DFT results

DFT (r2SCAN) run on BAs (boron monoarsenide) [F-43m], in shear on (111) along [-1-12], other stresses relaxed finished: smallest boron–arsenic separation at maximum stress between atoms that were neighbours at zero strain = 1.99 Å, d_max(B–As) at peak stress over pairs that are neighbors at zero strain = 2.22 Å